* germanium-I, single vacancy adjacent to a single vacancy (V(Ge)–V(Ge)), at the measured lattice, charge -3, spin 1/2, about C1 symmetry, nucleus: Ge with 3 Ge at 2.50 to 2.52 Å, 5.36 Å from the atom with the most spin: HSE06 (remark: probably depends on the cell's size; sensitive to the k-mesh; the isotropic part lacks core polarization) ⁷³Ge principal hyperfine coupling constant of smallest magnitude -48.6 MHz, intermediate-magnitude principal value of the ⁷³Ge hyperfine tensor -49.0 MHz, ⁷³Ge A-tensor eigenvalue of largest magnitude -51.5 MHz
* rutile germanium dioxide, N replacing O (N(O)), charge 0, spin 1/2, about C2v symmetry, nucleus: Ge with 6 O at 1.88 to 1.91 Å, 4.35 Å from the atom with the most spin: HSE06 (remark: the isotropic part lacks core polarization) ⁷³Ge principal hyperfine coupling constant of smallest magnitude 1.16 MHz, intermediate-magnitude principal value of the ⁷³Ge hyperfine tensor 1.17 MHz, ⁷³Ge A-tensor eigenvalue of largest magnitude 1.26 MHz